Simulation summary

According to r2SCAN meta-GGA, CaPd2Sb2 (P4/nmm) has a mean Bader basin volume (Ca) of 15.3 Å³, a mean Bader basin volume (Pd) of 22.7 Å³ and a mean Bader basin volume (Sb) of 26.3 Å³. At the r2SCAN meta-GGA level, Mg₄GaSn₃ (No. 25) shows an energy of formation of -0.07 eV per atom. At the r2SCAN meta-GGA level, Y3HfIr4 (P4/mmm) shows a volume of 19.3 Å³ per atom. At the r2SCAN meta-GGA level, La₂Pt₄In₃Sn (No. 115) shows a mean Bader charge (La) of 1.68 e, a mean Bader charge (Pt) of -1.33 e, a mean Bader charge (In) of 0.51 e and a mean Bader charge (Sn) of 0.41 e. According to r2SCAN+U, MnIrO4 (I41md) has a volume of 10.1 Å³ per atom. At the r2SCAN+U level, RbNaNpCl₅ (No. 15) shows an other spins edge below the valence band top of 2.32 eV and an other spins edge above the conduction band bottom of 0.81 eV. At the r2SCAN meta-GGA level, Ti3NbN4 (Pm-3m) shows a colour CIELAB (L*) of 92, a colour CIELAB (a*) of -3, a colour CIELAB (b*) of 25 and a colour CIELAB (C*) of 25. At the r2SCAN+rVV10 level, K₂CaNpTe₄ (No. 10) shows a field gradient Vzz (Ca) of 0.43 ×10²¹ V/m², a field gradient's asymmetry (Ca) of 0.15, a quadrupole coupling size (Ca) of 0.424 MHz and a highest NQR line (Ca) of 0.091 MHz.